DFT results

Y8NSe3S3 [R-3m], neutral Y vacancy (V_Y) (5-fold site), 30-atom host supercell, chemical potentials taken from the elemental phases | GGA-PBEsol | E_form: 2.02 eV
CdZn5Te6 [P3m1], neutral Zn interstitial, 36-atom cell, from the pure elements | BEEF-vdW (remark: doubtful: it includes the strain energy of another functional's geometry) | E_form: 1.88 eV